DFT results

## bismuth ruthenium iron oxide (Bi2RuFeO6) (space group C2/m, no. 12), at a pressure of 3 GPa
LDA results
magnetic moment per atom: 0.43 μB per atom

## FeCdOS (space group R3m, no. 160), -1.5% axial strain along [0001] at fixed cross-section
optB88-vdW results
magnetic moment per atom: 0.94 μB per atom